Simulation summary

TiGeMoO6 in P-31c, No. 163; r2SCAN+U; mean on site force constant (Ti) 308 N/m; mean on site force constant (Ge) 391 N/m; mean on site force constant (Mo) 373 N/m; mean on site force constant (O) 221 N/m
Rb2PtS2 in Immm, No. 71; r2SCAN+rVV10; mean on site force constant (Rb) 38 N/m; mean on site force constant (Pt) 220 N/m; mean on site force constant (S) 134 N/m
W3MoTe6Se2 in P-6m2; r2SCAN+rVV10; mean on site force constant (W) 294 N/m; mean on site force constant (Mo) 283 N/m; mean on site force constant (Te) 183 N/m; mean on site force constant (Se) 161 N/m
Zr4Zn2O in C2/m; r2SCAN; mean on site force constant (Zr) 143 N/m; mean on site force constant (Zn) 105 N/m; mean on site force constant (O) 145 N/m
sodalite-type Li4Be3(AsO4)3Cl; r2SCAN; mean on site force constant (Li) 62 N/m; mean on site force constant (Be) 260 N/m; mean on site force constant (As) 847 N/m; mean on site force constant (O) 312 N/m; mean on site force constant (Cl) 42 N/m
inverse spinel copper cobaltite in Imma, No. 74; r2SCAN+U; mean on site force constant (Cu) 308 N/m; mean on site force constant (Co) 344 N/m; mean on site force constant (O) 241 N/m
ordered Hf0.5Zr0.5C in P4/mmm, No. 123; r2SCAN; mean on site force constant (Hf) 274 N/m; mean on site force constant (Zr) 292 N/m; mean on site force constant (C) 214 N/m
Ti3Pt4Bi2Sb2 in I-42m; r2SCAN; mean on site force constant (Ti) 155 N/m; mean on site force constant (Pt) 187 N/m; mean on site force constant (Bi) 158 N/m; mean on site force constant (Sb) 190 N/m
Mg(XeF2)2(AsF6)2 in Pbam, No. 55; r2SCAN+rVV10; mean on site force constant (Mg) 171 N/m; mean on site force constant (As) 840 N/m; mean on site force constant (Xe) 214 N/m; mean on site force constant (F) 175 N/m
Y3C in Immm, No. 71; r2SCAN+rVV10; mean on site force constant (Y) 99 N/m; mean on site force constant (C) 92 N/m
Ge2Te3 in P-31m, No. 162; r2SCAN+rVV10; mean on site force constant (Ge) 114 N/m; mean on site force constant (Te) 82 N/m
K2MgSnTe4 in I-42m, No. 121; r2SCAN+rVV10; mean on site force constant (K) 25 N/m; mean on site force constant (Mg) 68 N/m; mean on site force constant (Sn) 156 N/m; mean on site force constant (Te) 78 N/m